| compound | space group | case | theory | atomic volume [Å^3/atom] |
|---|---|---|---|---|
| tetragonal KCuH3 | I4/mcm, tetragonal | +2.4% strain applied along the [110] axis | PET-OMat-S+D3(BJ) (machine-learned potential) | 11.2 |
| orthorhombic Ta2WSi3 | Cmcm, orthorhombic | - | PET-OMat-S (machine-learned potential) | 16.3 |
| tetragonal SrYGaO4 | I4mm, tetragonal | 8 GPa | DFT-PBE | 12.3 |
| monoclinic Na2VF6 | C2/m, monoclinic | - | DFT-PBE | 14.4 |